Simulation summary

We ran r2SCAN+rVV10 on a C atom (bonded to 3 H and N; the lower in binding energy of 2 such) of intact adsorbed SiMe3(NMe2) on unterminated 4H-SiC(11-20) surface (adsorbate coverage of 0.93 per nm²) (remark: at best metastable, as a reacted form is lower) and found that its bond length d(C-H) is 1.09 Å, its bond length d(C-N) is 1.50 Å and its Δz above the uppermost heavy atom of the adsorbate-free surface is 2.3 Å.
We ran r2SCAN+rVV10 on the band of the rock of CH3 bonded to N (mixed with the antisymmetric deformation of CH3 bonded to N; the highest in wavenumber of 3 such; 3 modes per cell) at the reacting site after the step Ge-H* + Hf(NMe2)4 → Ge-Hf(NMe2)3* + HNMe2 on H–Ge(111) (one Ge–H bond per surface Ge) (cell covering 1.2 square nanometres) (remark: not checked against measurements; the product may have lower forms) and found that its IR intensity per cell from the dynamic dipole normal to the surface is 11 km/mol.
When AlH3(N(CH3)3) adsorbed on Al-terminated RuAl(100) precovered with 3.1 (Cp) per nm² (1.61 nm² of surface per periodic cell) is calculated with rev-vdW-DF2 (remark: this method missed its lab check on clean surfaces), the E_ads (negative if bound) is -1.20 eV.
We ran LAK ΔSCF on r2SCAN geometries on an O atom (of a hydroxyl; neighbours Ga at 1.90 Å (which has 4 O), Ga at 2.15 Å (6 O), In at 2.59 Å (5 O); H at 0.986 Å; 0.99 Å from the defect) at interstitial H (charge +1; as a hydroxyl; nearest metals Ga at 2.3 Å, Ga at 2.7 Å, In at 2.7 Å, Ga at 2.8 Å and Ga at 2.9 Å) in amorphous In-Ga oxide (In:Ga = 1:2) (remark: a learned potential made the glass; includes a lasting rearrangement of the glass; without the cell's charged background, about 0.2 eV higher per unit of positive charge) and found that its EB(O 1s) − ⟨EB(O 1s, defect-free film)⟩ is 1.33 eV.
When a Ga atom (bonded to 5 O; 3.57 Å from the defect) at interstitial H (charge -1; as H on metal; nearest metals Ga at 1.5 Å, Ga at 2.7 Å, Ga at 2.8 Å, Ga at 2.9 Å and Ga at 3.1 Å) in amorphous In-Ga-O with In:Ga = 1:5 is calculated with HSE06 on r2SCAN geometries (remark: such values missed their lab check; a learned potential made the glass; usually not the lowest form at this charge), the ⁷¹Ga QCC (C_Q) is 20.4 MHz.
We ran DD-r2SCAN on a vacancy–S defect pair (Vac_Ga–S_O) in beta-Ga2O3 in C2/m, monoclinic (Ga site of CN 4 (mean Ga–O 1.84 Å) plus O site of CN 4 (mean O–Ga 2.01 Å), net spin 1 μB at charge +2, 0 μB at charge +1, metastable at charges +2 and +1) (remark: it has rearranged away from the named sites; one charge is never the lowest (negative U); the same atoms are lower as another defect; such values missed their lab check) and found that its vertical emission energy for radiative electron capture at charge state +2 is 1.73 eV and its vertical excitation energy from the defect level to the CBM, initial charge state +1 is 4.46 eV.
We ran HSE06 on r2SCAN geometries on the 12 Zn atoms in amorphous In-Zn-O with In:Zn = 5:1 (quenched, defect-free, sample ID 7) (remark: such values missed their lab check; a learned potential made the glass) and found that its avg. ⁶⁷Zn QCC magnitude (C_Q, all sites) is 21.7 MHz, its mean absolute ⁶⁷Zn quadrupolar coupling constant C_Q over the 8 sites coordinated by 4 O atoms is 22.2 MHz and its mean absolute ⁶⁷Zn quadrupolar coupling constant C_Q over the 4 sites coordinated by 5 O atoms is 20.8 MHz.
We ran r2SCAN+rVV10 on r2SCAN geometries on one impact of a neutral 15 eV Ar atom on silicon (100) (clean p(2×2) buckled-dimer starting surface, added fluorine coverage 13.5 nm⁻²) (normal incidence aimed 0.72 Å from F and 1.81 Å from Si, these being 1.0 Å above and 0.2 Å below the top respectively, slab at 0 K) (remark: not checked against measurements; one trajectory, not a mean) and found that its lasting change in total energy on going from the undisturbed target and free incident particle to the relaxed target plus any departed particles at rest is 1.95 eV.
We ran r2SCAN+rVV10 on the reaction O-H* + O-Y(C5H5)2* → (O)2Y(C5H5)* + CpH (later ligand exchange; following O-H* + YCp3 → O-Y(C5H5)2* + CpH; the grafted Y is bonded to one O and one OH of the surface) on hydroxylated bixbyite Y2O3(111), with 3.1 bridging OH per nm² (1.94 nm² cell) and found that its Bader charge of the reacting O atom at the transition state is -1.35 e, its Bader charge of the reacting H atom at the transition state is 0.27 e and its Bader charge of the reacting Y atom at the transition state is 2.06 e.
When C2H5 adsorbed on Cl-precovered Rh(111) with 6.0 Cl atoms per nm² (1.01 nm² of surface per periodic cell) is calculated with optB88-vdW//rev-vdW-DF2 (remark: the same calculation in rev-vdW-DF2 missed its lab check on clean surfaces), the reaction energy of formation from gaseous CH4 and gaseous H2 is 1.05 eV and the shift in adsorption energy vs. the clean surface (positive if weaker) is 0.14 eV.
When the aqueous oxidation of the Ge-Ge bond of GeH2(GeH3)-GeH3 (a cluster model of germanium) by H2O2 (3 further explicit waters, etchant at 1 mol/L, one-step oxidation) is calculated with PBE0-D3(BJ)/SMD//B3LYP-D4 (remark: this method missed its lab check; the change with temperature is unreliable; another saddle is lower in this method; ωB97M-V's barriers for Ge and SiGe are far above those from measured etch rates), the base-10 logarithm of the per-bond Eyring rate in s⁻¹ at 80 °C and an etchant concentration of 1 mol L⁻¹ is -13.4.
We ran one-shot HSE06 on r2SCAN+rVV10 orbitals and geometries on a slab model of the orthorhombic Pca21 ZrO2 (101) surface (free-standing, 8 cation layers) (polar axis along c, 5 H2O adsorbed on each surface per 37 Å² cell) (remark: not checked against measurements; the bare film is only metastable; it may have no barrier to the lower form; some molecules are loosely bound and turn easily; sensitive to the arrangement of H; only metastable) and found that its change in ionization potential relative to the bare film (from the bulk VBM, averaged over both surfaces) is -0.19 eV.
When interstitial-type In defect near the boundary of non-crystalline Al2O3 on non-crystalline InGa3Zn2O8 (4.9 Å into the amorphous Al2O3 from interface 2, bonded to 5 O at charge +3, bonded to 2 O at charge +1, Fermi level at the VBM of amorphous InGa3Zn2O8, against tetragonal In) is calculated with HISS (remark: one site in one model; includes a wider rearrangement of the stack; the defect moves or rebonds away from this site; a hybrid's energy for a metal is a doubtful reference; not checked against measurements), the ΔEf, charge state +3 is -9.45 eV, the ΔEf, charge state +2 is -5.57 eV and the ΔEf, charge state +1 is -1.93 eV.
When Mn at the Ti position in rhombohedral Pb2ZrTiO6 in R3m, rhombohedral (growth conditions chosen to minimise the dopant's formation energy, chemical potentials of -2.02 eV (Mn) and -5.74 eV (Ti) referenced to the elements) is calculated with r2SCAN with HSE06 band edges (remark: a lower state may be missing; not checked against measurements), the formation energy (charge +3, Fermi level at VBM) is 0.35 eV.
When the aqueous cleavage of the Ge-Ge bond of GeH(OH)2-GeH3 (a cluster model of germanium) by OH⁻ with N(CH3)4⁺ (3 further explicit waters, etchant at 1 mol/L, its parts already together, associative path) is calculated with LC-ωPBE-D3(BJ)/SMD//B3LYP-D4 (remark: this method missed its lab check), the G(reactant complex) − G(separated reactants) at 25 °C is 4.9 kJ/mol, the free energy of activation from the separated reactants to the first transition state at 25 °C (Ge–O bond formation with 2 hydrogen transfers) is 36.9 kJ/mol, the Gibbs free energy of the first intermediate (adduct) relative to the separated reactants at 25 °C is 22.4 kJ/mol, the free energy of the second transition state (Ge–Ge bond breaking) with respect to the isolated reactants at 25 °C is 71.5 kJ/mol, the ΔG(IM2) relative to isolated reactants (bond cleaved, new group on central atom, T = 25 °C) is 59.4 kJ/mol and the ΔG‡ for H transfer via TS3 measured from the separated reactants at 25 °C is 75.4 kJ/mol.
When an O atom (bonded to 1 In, 1 Ga and 2 Zn; 2.37 Å from the defect) at an O vacancy holding one H (charge -1; as H on metal; the missing O was bonded to 2 In and 1 Zn; nearest metals In at 1.8 Å, In at 1.9 Å, Zn at 2.2 Å, Ga at 2.8 Å and Ga at 3.0 Å) in amorphous InGaZnO4 is calculated with HSE06 on r2SCAN geometries (remark: such values missed their lab check; a learned potential made the glass; the structure isn't a minimum in HSE06; it may ionize in a larger cell; metals trap two of the electrons, and in HSE06 such forms are almost never as stable as charge +1), the C_Q(¹⁷O) is 3.03 MHz.
We ran ωB97M-V//ωB97X-D3(BJ) on gas-phase abstraction from SiHCl3 by GeH3 to form SiHCl2 and GeH3Cl and found that its enthalpy change of the reaction at 298 K is 60.5 kJ/mol, its free enthalpy of reaction ΔrG at 100 °C and 1 bar is 54.3 kJ/mol, its free enthalpy of reaction ΔrG at 200 °C and 1 bar is 52.7 kJ/mol, its free enthalpy of reaction ΔrG at 300 °C and 1 bar is 51.2 kJ/mol and its free enthalpy of reaction ΔrG at 400 °C and 1 bar is 49.6 kJ/mol.
We ran DFT (r2SCAN) on a Ga atom (bonded to 4 O; 3.32 Å from the defect) at an O vacancy holding one H (charge +1; as H on metal; the missing O was bonded to 4 Zn; nearest metals Zn at 2.0 Å, Zn at 2.0 Å, Zn at 2.9 Å, Zn at 2.9 Å and Zn at 3.3 Å) in amorphous In-Ga-Zn-O (In:Ga:Zn = 1:3:6) (remark: not checked against measurements; a learned potential made the glass; without the cell's charged background, about 0.2 eV higher per unit of positive charge; with the core hole its sign may differ) and found that its initial-state gallium 1s core-electron binding energy minus its mean value in the film without defects is 0.30 eV and its initial-state ΔBE(Ga 1s) vs. the same atom without the defect is -0.03 eV.
When the reaction Ru(C2H5)Cp(CO)2* + O* → Ru(CH3CH)Cp(CO)2* + OH* on Ru(10-15) precovered with 5.9 O per nm² (1.69 nm² of surface per periodic cell) is calculated with r2SCAN+rVV10//rev-vdW-DF2 (remark: the same calculation in rev-vdW-DF2 missed its lab check on clean surfaces' barriers; the layer rearranges into a higher form than its reference, and a lower one may exist; the search may have missed a lower arrangement of the layer), the activation energy relative to the separately adsorbed reactants is 1.21 eV.
When a vacancy–Sc defect pair (Vac_O–Sc_Hf) in HfZrO4 in Pc, monoclinic (O site, CN = 2 Hf + 2 Zr, ⟨d⟩ = 2.19 Å, M = 1 μB (q = -2) and 0 μB (q = -3), metastable geometry for q = -3) is calculated with DD-r2SCAN (remark: the pair isn't bound at some charges; the host also self-traps holes; such values missed their lab check), the emission bandwidth at 0 K for hole capture by a center of charge -3 is 0.48 eV.
We ran DFT (r2SCAN) on a Zn atom (bonded to 4 O; 3.91 Å from the defect) at interstitial H (charge -1; as H on metal; nearest metals Zn at 1.6 Å, In at 1.9 Å, In at 3.1 Å, In at 3.3 Å and Zn at 3.5 Å) in amorphous In-Ga-Zn oxide (In:Ga:Zn = 2:1:3) (remark: such values missed their lab check; a learned potential made the glass; usually not the lowest form at this charge) and found that its ⁶⁷Zn C_Q is 22.1 MHz and its quadrupolar asymmetry is 0.30.
We ran rev-vdW-DF2 on a layer of atomic H on stepped Ir(211) (15.1 hydrogen atoms per square nanometer) (remark: this method missed its lab check on pure metals) and found that its average adsorption energy per H atom with respect to ½ H2(g), negative for exothermic adsorption is -0.58 eV.
We ran hybrid DFT (HSE06) on a H–F defect pair (H_i–F_O) in theta-Al2O3 (charge +1, spin 1/2, on the O site with 3 Al at a mean 1.83 Å, about C1 symmetry, nucleus: O with 3 Al at 1.73 to 1.84 Å, 2.51 Å from the atom with the most spin) (remark: this charge is never the stable one) and found that its smallest-magnitude principal value of the ¹⁷O hyperfine tensor is -29.9 MHz, its oxygen-17 hyperfine interaction tensor eigenvalue with the middle absolute value is -30.1 MHz, its principal component of A(¹⁷O) with the largest absolute value is -53.4 MHz and its core correction A1c to the ¹⁷O Fermi-contact hyperfine coupling is 5.61 MHz.
We ran CCSD(T) with measured sublimation enthalpies on deposition of solid Ni from gaseous Ni(CH2CHCH2)2 and H2O by Ni(CH2CHCH2)2 + 12 H2O → Ni + 6 CO2 + 17 H2, with all other species gaseous and found that its ΔH(298 K) of reaction is 4.19 eV.
We ran transition-state theory on r2SCAN+rVV10 on an isolated Zn adatom at the A-type step (square microfacet) of Os(0001) (remark: this method missed its lab check on barriers) and found that its on-terrace surface-diffusion hopping rate per path at 25 °C is 3.9e+10 s⁻¹ and its on-terrace surface-diffusion hopping rate per path at 100 °C is 8.5e+10 s⁻¹.
When N on O's site next to Ti on In's site in bixbyite In2O3 in Ia-3 (charge +1, spin 1/2, on the In site with 6 O at a mean 2.19 Å, about C1 symmetry, nucleus: In with 6 O at 2.11 to 2.27 Å, 4.18 Å from the atom with the most spin) is calculated with DD-PBE0 on HSE06 geometries (remark: this charge is never the stable one), the quadrupolar coupling constant CQ of ¹¹⁵In is 139 MHz and the Voronoi spin population of the atom is 0.000 electrons.
We ran HISS on interstitial H at the interfaces of SiO2 on both polar surfaces of Al0.25Ga0.75N (2.4 Å into the amorphous SiO2 from interface 1, the metal face, (0001), of Al0.25Ga0.75N against SiO2, bonded to 1 O at charge +1, bonded to 1 Al + 1 Si at charge -1) (remark: one site in one model; a metastable level in HSE06; the H stays a proton, with its electrons on the stack's own atoms; the same calculation in HSE06 missed its lab check) and found that its thermodynamic charge-state transition energy (+1/0) from the valence band top of Al0.25Ga0.75N is 4.35 eV.
When interstitial B at the coincidence interface of Pnma NiSi(010) with Ta-terminated WC-type TaN(0001) (1.42 nm² of interface per solute atom, surface cell ratio 5:19, relative rotation 7.4°, residual TaN strain 3.5% / -3%) is calculated with DFT (PBEsol) (remark: the same calculation in r2SCAN missed its lab check; an idealized interface, with no sites tried inside the TaN; the conductor would break within itself first), the Rice-Wang strengthening energy per solute atom (positive = strengthening, negative = embrittling), solute remaining on the NiSi surface is 0.03 eV.
We ran DFT (r2SCAN) on an ordered alloy with Au substituting for 1 of 16 Cu atoms in Cu in Fm-3m, cubic (Cu15Au, no net charge, symmetry Im-3m, stretched along [110], other stresses zero) and found that its elastic strain energy per atom under a tensile strain of 10% is 26.0 meV atom⁻¹.
When F on O's site next to Y on La's site in hexagonal La2O3 in P-3m1 (charge +1, on the O site with 6 La at 2.73 Å, atom: Y with 6 O at 2.20 to 2.58 Å and 1 F at 2.86 Å, part of the defect) is calculated with r2SCAN ΔSCF (remark: such values missed their lab check, which had only other elements), the Y 3d BE shift referenced to the yttrium-on-lanthanum defect with charge 0 is 0.10 eV, the initial-state Y 3d binding-energy shift with respect to the Y_La defect with charge 0 is 0.07 eV and the Y 3d XPS shift due to final-state effects (referenced to yttrium substituting for lanthanum in the 0 charge state) is 0.03 eV.
We ran r2SCAN+rVV10 on the reaction Si-Si + NH3 → Si-NH2 + H-Si of one molecule with one Si-Si bond in Si52N56H16 model of Si-rich a-SiN:H with 13% hydrogen content (one typical site, d(Si–Si) = 2.34 Å, attacked Si bound to 3 N + 1 Si, leaving Si to 2 N + 2 Si, ∠(attacked–leaving–neighbor) = 98°, 118°, 121°) (remark: barely checked against measurements; the glass is a bond-switching model; other bonds change too; probably about 0.2 eV too low, to judge by coupled cluster on molecules; leaves out any barrier to the bond's final parting) and found that its E(TS) − E(free molecule) − E(empty glass) is 2.38 eV.
We ran r2SCAN+rVV10 on the band of the antisymmetric N-C stretch of CH3 bonded to N (mixed with the rock of CH3 bonded to N; the higher in wavenumber of 2 such; one mode per cell) at the reacting site before the step SiMe3* → SiMe2* + Me* (earlier: SiMe3(NMe2) dissociates at its bond to NMe2) on pristine Al(111) (cell covering 1.1 square nanometres) (remark: such values missed their lab check in r2SCAN+rVV10) and found that its band position (harmonic approximation) is 1112 cm⁻¹.